Computed values

1. KLiCu2Br4 (potassium lithium copper bromide) in I222, +1% uniaxial strain along [010]: HSE06 volume per atom 29.6 Å^3/atom